formula & symmetry & functional & reflectivity at 450 nm [%] & reflectivity at 550 nm [%] & reflectivity at 633 nm [%] & reflectivity at 650 nm [%] \\
\hline
orthorhombic strontium palladium germanide (Sr2Pd2Ge) & Fdd2, no. 43 & r2SCAN & 44 & 51 & 57 & 58 \\
tetragonal Y-Al-Bi compound Y5Al2Bi & I4/mcm, no. 140 & r2SCAN & 36 & 45 & 50 & 51 \\
cubic Sr-La-Pt compound SrLaPt4 & F-43m, no. 216 & r2SCAN & 46 & 59 & 63 & 62 \\
orthorhombic calcium gold germanide (Ca4Au3Ge) & Pmm2, no. 25 & r2SCAN & 38 & 47 & 54 & 55 \\
rhombohedral CdIn4Sb4S & R3m, no. 160 & r2SCAN+rVV10 & 36 & 40 & 42 & 41 \\
Ag6Al & C2/m & r2SCAN & 61 & 87 & 91 & 92 \\
orthorhombic holmium ruthenium boride (Ho2RuB6) & Pbam, no. 55 & r2SCAN & 46 & 48 & 47 & 48 \\
orthorhombic Sr-Mg-Al compound SrMg4Al & Pmma, no. 51 & r2SCAN & 77 & 75 & 73 & 73 \\
La2MgSi2 & P4/mbm & r2SCAN & 51 & 51 & 52 & 51 \\
ScZnGe & Pnma & r2SCAN & 47 & 49 & 51 & 52 \\
orthorhombic Mg-Pd-Sn compound Mg8PdSn2 & Immm, no. 71 & r2SCAN & 73 & 72 & 69 & 69 \\
Zn3Al7 & C2/m & r2SCAN & 88 & 85 & 80 & 78 \\
orthorhombic Ti-Ir-Zn compound Ti5Ir6Zn & Immm, no. 71 & r2SCAN & 54 & 54 & 56 & 56 \\
orthorhombic Ba-Pd-Zn compound Ba4Pd3Zn & Pmm2, no. 25 & r2SCAN & 42 & 42 & 45 & 46 \\
Cu2AuGe & Pnma & r2SCAN & 60 & 64 & 67 & 68 \\
Ag4Zn & C2/m & r2SCAN & 79 & 91 & 93 & 93 \\